DFT results

According to SevenNet-0 (machine-learned potential), ClCu3S3Te (space group R3m, No. 160) (+1% biaxial strain in the (11-20) plane) has an energy relative to the unstrained cell of 0.713 meV/atom and a mean in-plane stress, positive in tension of 0.589 GPa.
According to PBE, Ca2O6PbTi (space group Fm-3m, No. 225) has a volume of 13.4 Å³/atom.
According to WC, InTi (space group P4/mmm, No. 123) has a lowest optical phonon at the zone centre (negative if imaginary) of 172.2 cm⁻¹.
At the RPBE level, O2Zr (space group P4_2/nmc, No. 137) (-2.4% uniaxial strain along [001]) shows a lowest optical phonon at the zone centre (negative if imaginary) of 47.47 cm⁻¹.